- V_O-2H complex in a-InGaO with In:Ga = 1:1: hybrid DFT (HSE06) (remark: a learned potential made the glass; not checked against measurements; a larger cell would probably lower r2SCAN's barrier at some sites) std. dev. over sites of the lowest activation energy Ea for forming H2 from two metal–hydrogen bonds in one step (charge 0) 0.15 eV
- H interstitial in amorphous In-Ga-Zn-O (In:Ga:Zn = 10:1:1): HSE06 (relaxed in HSE06) (remark: a learned potential made the glass; not checked against measurements; in r2SCAN it would probably ionise first at some sites) standard deviation over sites of the lowest single-hop migration barrier for H moving between metal atoms, charge state -1 0.42 eV
- V_O-2H complex in a-InGaZnO4: HISS (remark: a learned potential made the glass; not checked against measurements) σ over sites of the lowest single-hop ΔE‡ for 2 M–H → M–H + OH at q = 0 0.36 eV, standard deviation over sites of the lowest single-hop migration barrier for H moving between metal atoms, charge state 0 0.56 eV
- oxygen vacancy in amorphous mixed In–Zn oxide, metal ratio In:Zn = 1:3: DFT (r2SCAN) (remark: a learned potential made the glass; not checked against measurements) standard deviation across sites of the minimum activation energy for a single vacancy jump, in the +2 charge state 0.36 eV
- an O vacancy holding two H in amorphous In-Ga-Zn oxide (In:Ga:Zn = 1:3:6): HISS (remark: a learned potential made the glass; not checked against measurements; a larger cell would probably lower r2SCAN's barrier at some sites) std. dev. over sites of the lowest activation energy Ea for forming H2 from two metal–hydrogen bonds in one step (charge 0) 0.53 eV
- oxygen vacancy in amorphous mixed Ga–Zn oxide, metal ratio Ga:Zn = 1:1: DFT (r2SCAN) (remark: a learned potential made the glass; not checked against measurements) standard deviation across sites of the minimum activation energy for a single vacancy jump, in the +2 charge state 0.37 eV
- H interstitial in an amorphous In-Zn mixed oxide (In:Zn = 1:5 by moles of metal): hybrid DFT (HSE06) (remark: a learned potential made the glass; not checked against measurements; in r2SCAN it would probably ionise first at some sites; a larger cell would probably lower r2SCAN's barrier at some sites) standard deviation over sites of the lowest single-hop migration barrier for H moving between metal atoms, charge state -1 0.39 eV
- O vacancy occupied by two H in amorphous In-Ga-Zn oxide with In:Ga:Zn = 4:2:3: HISS (remark: a learned potential made the glass; not checked against measurements; in r2SCAN it would probably ionise first at some sites; a larger cell would probably lower r2SCAN's barrier at some sites) σ over sites of the lowest single-hop ΔE‡ for 2 M–H → M–H + OH at q = 0 0.47 eV
- an O vacancy holding one H in amorphous In-Ga-Zn oxide (In:Ga:Zn = 2:1:2): hybrid DFT (HSE06) (remark: a learned potential made the glass; not checked against measurements; in r2SCAN it would probably ionise first at some sites) inter-site standard deviation of the lowest single-step barrier, metal-bound H to hydroxyl, charge +1 0.30 eV
- H interstitial in amorphous In-Ga-Zn-O (In:Ga:Zn = 5:1:6): hybrid DFT (HSE06) (remark: a learned potential made the glass; not checked against measurements) std. dev. over sites of the lowest single-hop barrier for the proton to move to another O, charge +1 0.27 eV
- V_O-2H complex in a-InGaO with In:Ga = 3:1: hybrid DFT (HSE06) (remark: a learned potential made the glass; not checked against measurements; in r2SCAN it would probably ionise first at some sites) standard deviation over sites of the lowest single-hop migration barrier for H moving between metal atoms, charge state 0 0.26 eV
- O-vacancy defect in a-In-Ga-Zn-O of metal composition In:Ga:Zn = 1:1:2 (atomic): HSE06 (relaxed in HSE06) (remark: a learned potential made the glass; not checked against measurements) standard deviation across sites of the minimum activation energy for a single vacancy jump, in the +2 charge state 0.28 eV
- interstitial H in amorphous In-Ga-Zn oxide (In:Ga:Zn = 1:3:2): HISS (remark: a learned potential made the glass; not checked against measurements) std. dev. over sites of the lowest single-hop barrier for the proton to move to another O, charge +1 0.26 eV
- one H trapped in an O vacancy in amorphous In2O3: DFT (r2SCAN) (remark: a learned potential made the glass; not checked against measurements; in r2SCAN it would probably ionise first at most sites) standard deviation over sites of the lowest single-hop migration barrier for H moving between metal atoms, charge state +1 0.64 eV
- H interstitial in amorphous In-Ga-Zn-O (In:Ga:Zn = 2:1:1): hybrid DFT (HSE06) (remark: a learned potential made the glass; not checked against measurements; only 8 of 32 sites gave a value; in r2SCAN it would probably ionise first at some sites; a larger cell would probably lower r2SCAN's barrier at most sites) inter-site standard deviation of the lowest single-step barrier, metal-bound H to hydroxyl, charge -1 0.33 eV
- interstitial H in amorphous In-Ga-Zn oxide (In:Ga:Zn = 2:1:3): hybrid DFT (HSE06) (remark: a learned potential made the glass; not checked against measurements) std. dev. over sites of the lowest single-hop barrier for the proton to move to another O, charge +1 0.20 eV